c-Si, H<sub>i</sub>-Pd<sub>Si</sub> complex, charge 0, spin 1/2, about C1 symmetry, nucleus: Si with 4 Si at 2.35 to 2.37 Å, 5.89 Å from the atom with the most spin by PBEsol on HSE06 geometries => ∫(ρ↑ − ρ↓) dV over the atom's Voronoi cell 0.024 electrons
4H-SiC, O<sub>i</sub>-C<sub>i</sub> complex, 4H polytype, charge +1, spin 1/2, about Cs symmetry, nucleus: C with 4 Si at 1.79 to 1.91 Å, 2.85 Å from the atom with the most spin, mean of 2 alike by r²SCAN on HSE06 geometries => ∫(ρ↑ − ρ↓) dV over the atom's Voronoi cell 0.031 electrons